| Crystal | Space group | Theory | Result |
|---|---|---|---|
| monoclinic Sc₄COS₂ | P2/m | r²SCAN | average Bader volume of Sc 10.0 Å3; average Bader volume of C 17.6 Å3; average Bader volume of O 14.2 Å3; average Bader volume of S 22.8 Å3 |
| orthorhombic RbCuAlF₆ | Pnma | r²SCAN+U | average Bader volume of Rb 26.0 Å3; average Bader volume of Cu 8.8 Å3; average Bader volume of Al 3.0 Å3; average Bader volume of F 13.6 Å3 |
| orthorhombic AgCuSnSe₄ | Imma | r²SCAN | average Bader volume of Ag 23.1 Å3; average Bader volume of Cu 11.9 Å3; average Bader volume of Sn 17.4 Å3; average Bader volume of Se 28.0 Å3 |
| Hf2ZnAl3 | P63/mmc | r²SCAN | average Bader volume of Hf 17.2 Å3; average Bader volume of Zn 19.1 Å3; average Bader volume of Al 15.8 Å3 |